Calculated properties

ωB97M(2) with measured sublimation enthalpies gives the reaction Cu(hfac)(vtms)(g) + Al(CH3)3(g) → Cu(s) + Al(hfac)(CH3)2(g) + vtms(g) + CH3(g) (hfac: hexafluoroacetylacetonate, vtms: vinyltrimethylsilane, SiC5H12) (remark: the same calculation in ωB97M-V missed its lab check) a reaction enthalpy at 298 K of 0.08 eV.
ωB97M-V with measured sublimation enthalpies and rev-vdW-DF2's formation energy of the solid gives the net deposition reaction 5 Ti(CH3CH(CH3)O)4(gas) + 3 SiCl4(gas) = Ti5Si3(solid) + 20 CH3C(CH3)O(gas) + 4 H2(gas) + 12 HCl(gas) (remark: this method missed its lab check) a reaction enthalpy at 298 K of 32.99 eV.
ωB97M-V with measured sublimation enthalpies and rev-vdW-DF2's formation energy of the solid predicts that the reaction TiCpCl3(g) + 3 SiH4(g) → TiSi2(s) + CpH(g) + SiCl2(g) + 5 H2(g) + HCl(g) (remark: this method missed its lab check) has a reaction enthalpy at 298 K of 1.80 eV.
CCSD(T) with measured sublimation enthalpies gives the net reaction PtF6(g) + 3H2(g) = Pt(s) + 6HF(g) a reaction enthalpy at 298 K of -11.53 eV.